Simulation summary

DFT (PBEsol) run on CrRu5Si4 [P4/mmm, No. 123] (remark: not the ground state) finished: bulk modulus = 244 GPa
r2SCAN meta-GGA run on Zr4C3O [Cmmm] finished: bulk modulus = 227 GPa
r2SCAN meta-GGA run on Pd5Ag [C2/m] finished: bulk modulus = 168 GPa
PET-MAD-S 1.6 (machine-learned potential) run on NPTi3 [Cmcm, No. 63] finished: bulk modulus = 166 GPa
PET-MAD-S 1.6 (machine-learned potential) run on GeHg2SnSr3 [C2/c, No. 15] finished: bulk modulus = 36 GPa
DFT (PBEsol) run on CdMgTe3Zn [Cm, No. 8] finished: bulk modulus = 42 GPa
DFT (PBEsol) run on GaHf4Zn [P4/mcc, No. 124] finished: bulk modulus = 121 GPa
DFT (PBEsol) run on Ir2Sn3 [C2/c] finished: bulk modulus = 119 GPa
AM05 run on KLi2Sb [Pmmn] finished: bulk modulus = 16 GPa
HISS run on Nb4CoIr3Pb4 [P-43m] finished: bulk modulus = 185 GPa
PET-OMat-S (machine-learned potential) run on Sc2Y3 [R-3m, No. 166] finished: bulk modulus = 39 GPa
PET-MAD-S 1.6 (machine-learned potential) run on RbK3ZnP2 [R3m] finished: bulk modulus = 18 GPa
N12 run on AgInMg2Se4 [I-42m, No. 121] finished: bulk modulus = 48 GPa
r2SCAN meta-GGA run on ordered Cs0.75Rb0.25BrF [Amm2, No. 38] finished: bulk modulus = 20 GPa
PET-OMat-S (machine-learned potential) run on CHfNZr [I-4m2, No. 119] finished: bulk modulus = 239 GPa
DFT (PBEsol) run on ordered FeIrMnAl0.75Ga0.25 [P-43m, No. 215] finished: bulk modulus = 172 GPa
MACE-MPA-0 (machine-learned potential) run on F6MnNi [R-3, No. 148] finished: bulk modulus = 33 GPa
PET-MAD-S 1.6+D3(BJ) (machine-learned potential) run on Ga8Se3S5 [Cm] finished: bulk modulus = 35 GPa
PET-OMat-S (machine-learned potential) run on Cr8Mo [I4/mmm, No. 139] finished: bulk modulus = 207 GPa
PET-OMat-S (machine-learned potential) run on Cd3SSe2 [F222, No. 22] finished: bulk modulus = 47 GPa
DFT (PBEsol) run on Co3Fe2Mn2 [Imm2, No. 44] (remark: doubtful) finished: bulk modulus = 218 GPa
SevenNet-l3i5 (machine-learned potential) run on ordered In0.5Ga0.5S0.25Te0.75 [R3m, No. 160] finished: bulk modulus = 42 GPa
HSE06 hybrid DFT run on AsBa3La3P2Se3 [Cm, No. 8] finished: bulk modulus = 53 GPa
MACE-MPA-0 (machine-learned potential) run on SrPtTeO6 [P312] finished: bulk modulus = 94 GPa